WC gives MgAuSb in F-43m (+2% biaxial strain in the (001) plane) a theoretical E_gap of 0.00 eV.